Simulation summary

Pb₄S₄SeSr₄Te₃ (R3m, rhombohedral) | WC | average electron effective mass: 0.21 m0
Au₂Ba₂LuScTe₆ (C2/m, monoclinic) | AM05 | average electron effective mass: 0.85 m0